crystal, case, theory, remark, core-level Zn 2p3/2 binding-energy shift (relative to the substrate's own line) [eV]
bare amorphous InGaZnO4, "surface Zn atom (bonded to 3 O, and to O of the adsorbate; 1.6 Å below the adsorbate-free surface's top heavy atom) beside reacted acetic acid (split into C2H3O2 (on In and Zn) and H (on O)), coverage 0.86 per nm²", HSE06 ΔSCF on r2SCAN+rVV10 geometries, "its lab check passed, but had no case like this; one small patch, and a learned potential made the glass; other products may be lower", 0.57